Formula; Space group; System; Theory; Remark; Result
O6SbScSr2; C2/m, #12; -; GGA-PBEsol; -; heat of formation -2.78 eV atom⁻¹
breithauptite (NiSb); P63/mmc; (10-10) surface, no spin; r²SCAN+rVV10; -; WF 4.74 eV
phosphorus-doped ZnTe with a dopant concentration of 10^17.5 cm⁻³, grown at 500 °C and anion share 0.6; -; -; HSE (33% exact exchange) defect energies in mass action; an upper limit; log10 of the compensating charge density in e/cm³ 12
calcite-type indium borate; R-3c, #167; -; r²SCAN+rVV10; -; "crystallographic density Dx 5.54 g/cc; energy relative to competing phases -93 meV per atom; cohesive energy Ec 5.84 eV atom⁻¹"
ScAlO3; R3c; -; DD-r²SCANH; -; calculated energy band gap 7.87 eV
BiO4Y; P2/c, #13; -; r²SCAN+rVV10; -; magnetization M 0.00 Bohr magnetons per atom
Ruddlesden–Popper NaNdO4Ti; P4/nmm, #129; -; r²SCAN; -; atomic volume 12.9 Å³/atom
IrZn; Pm-3m, #221; (110) facet; r²SCAN; -; WF 5.04 eV
LaRu2SiN; Cmcm; (112) surface; PET-MAD; -; machine learning force field (MLFF) energy of nondissociative N2 adsorption at MLFF-relaxed geometries -0.98 eV
MgSiZr; P4/nmm, #129; -; r²SCAN+rVV10; -; "crystallographic density Dx 4.33 g/cc; cohesive energy Ec 4.72 eV atom⁻¹; density of states at the Fermi level 0.368 per eV per atom"
Si: silicon with 1 B and 1 F added, and 3 Si removed, in charge state −1, structure 16afdf; -; -; r²SCAN; -; energy relative to the starting structure -0.89 eV
Ni2TlY5; I4/mcm, #140; -; r²SCAN; -; atomic volume 24.8 Å³/atom
Cu deposited on strained Pd(100) (ε = −2%) at 284 K with a flux of 0.001 ML/s; -; -; PBE hop and exchange barriers with kinetic Monte Carlo; -; fraction of atoms incorporated into the seed layer by exchange 0.0 %
O4PbPd; P2/c, #13; -; r²SCAN+rVV10; -; "crystallographic density Dx 8.50 g/cc; energy relative to competing phases 65 meV per atom; cohesive energy Ec 3.86 eV atom⁻¹"
Cs4F7Li3; P321, #150; temperature: 300; self-consistent phonons (a learned potential corrected by r²SCAN, on DFT's structure as the potential relaxed it when warm); -; "static frequency of the softest supercell mode at 300 K from SCPH with an r2SCAN-corrected MLIP 15 1/cm; lowest cell-doubling ω_static (SCPH, 300 K, r2SCAN-corrected MLP) 15 1/cm; static SCPH frequency of the lowest zone-center optical mode at 300 K using an r2SCAN-corrected MLIP 28 1/cm; SCPH static frequency of the lowest Γ-point optical mode (if polar) at 300 K with an r2SCAN-corrected MLIP 28 1/cm; SCPH anharmonicity parameter σ at T = 300 K with quantum nuclear motion, using an interatomic potential corrected to the r2SCAN level 0.38; F_vib(300 K, SCPH, r2SCAN-corrected MLIP) -18.5 meV per atom"
ThCo2GeSi; I4mm; -; r²SCAN; -; heat of formation -0.65 eV atom⁻¹